GGA-PBEsol predicts that monoclinic Zr2HfGeO8 in P2/m has a calculated lowest direct band-gap energy E_dir of 2.264 eV.
rSCAN gives tetragonal AlHg2LiSe4 in I-4 (biaxial ε_∥ = +2%, (110) plane) a calculated lowest direct band-gap energy E_dir of 1.225 eV.
HSE gives stannite-type ZnCu2GeTe4 (+1.5% uniaxial deformation along [100]) a calculated lowest direct band-gap energy E_dir of 0.540 eV, an E(ε) − E(0) of 0.838 meV per atom and a σ (uniaxial, tension positive) of 0.733 GPa.
WC predicts that cubic RhLaTe in F-43m (keeping the ScRhTe lattice) has a calculated lowest direct band-gap energy E_dir of 1.177 eV.
HSE gives tetragonal Na3H2At in I4/mmm (biaxial ε_∥ = -2%, (001) plane) a calculated lowest direct band-gap energy E_dir of 4.654 eV.
GW (G0W0@PBEsol) predicts that SiGe in P3m1 has a calculated lowest direct band-gap energy E_dir of 1.296 eV.
HSE gives In3GaP3As in Cm (on the lattice of In3GaP3Sb) a calculated lowest direct band-gap energy E_dir of 0.798 eV.
HSE gives rhombohedral Cd4HgSTe4 in R3m a calculated lowest direct band-gap energy E_dir of 0.716 eV and a hole conductivity effective mass (directional harmonic mean) of 0.182 m_e.